DFT results

MgPtIn (space group F-43m)
functional: r2SCAN meta-GGA
bulk modulus: 93 GPa

Pd2PtAl6 (space group P1)
functional: r2SCAN meta-GGA
bulk modulus: 121 GPa

triberyllium dinitride (space group Ia-3)
functional: r2SCAN meta-GGA
bulk modulus: 227 GPa

Cs2Cu4TiMoTe4Se4 (space group C2)
functional: r2SCAN meta-GGA
bulk modulus: 18 GPa

Sc2InGa2 (space group P4/mbm)
functional: r2SCAN meta-GGA
bulk modulus: 84 GPa

HfNiH3 (space group Pnma)
functional: r2SCAN meta-GGA
bulk modulus: 162 GPa

Mg2Hg8SeS9 (space group P1)
functional: r²SCAN+rVV10
bulk modulus: 40 GPa

BeZnAsI (space group Cc)
functional: r²SCAN+rVV10
bulk modulus: 45 GPa

strontium boroarsenate (space group P31)
functional: r2SCAN meta-GGA
bulk modulus: 92 GPa

GdAg24InAl6F48 (space group P1)
functional: r2SCAN meta-GGA
bulk modulus: 56 GPa

Li2SrC3 (space group I4/mmm)
functional: r2SCAN meta-GGA
bulk modulus: 72 GPa

In34GaBi33O (space group P1)
functional: r2SCAN meta-GGA
bulk modulus: 28 GPa

BaSn30MoSe32 (space group P1)
functional: r²SCAN+rVV10
bulk modulus: 31 GPa

Ni3Ga2Sn (space group P-6m2)
functional: r2SCAN meta-GGA
bulk modulus: 139 GPa

KRuO3 (space group Pm-3m)
functional: r2SCAN meta-GGA
bulk modulus: 188 GPa

Pt5Cd2AlSi7 (space group Imm2)
functional: r2SCAN meta-GGA
bulk modulus: 146 GPa

RbInTeSe (space group Ima2)
functional: r²SCAN+rVV10
bulk modulus: 22 GPa

Ba3Ag2Sc2O5Te2 (space group I4/mmm)
functional: r2SCAN meta-GGA
bulk modulus: 76 GPa

Cs5Cd4As2Te2Br3 (space group P4/mmm)
functional: r2SCAN meta-GGA
bulk modulus: 19 GPa

Y2Ru3Si3 (space group P4/nmm)
functional: r2SCAN meta-GGA
bulk modulus: 133 GPa

dizirconium carbide (space group R-3m)
functional: r²SCAN+rVV10
bulk modulus: 126 GPa

Co3Ir2Ga4Al2 (space group P-3m1)
functional: GGA-PBEsol
bulk modulus: 191 GPa

PbCdTeO6 (space group P-31c)
functional: r2SCAN meta-GGA
bulk modulus: 140 GPa

SrPt4P6 (space group R-3)
functional: r2SCAN meta-GGA
bulk modulus: 155 GPa